We ran PET-OMAD-S (machine-learned potential) on Cu4Cd3PbBi4 (P-43m) and found that its lowest optical phonon at the zone centre (negative if imaginary) is 42.45 cm⁻¹.
We ran r2SCAN on Ba2SbTaO6 (C2/m) (remark: doubtful) and found that its mean electron effective mass is 0.49 m_e.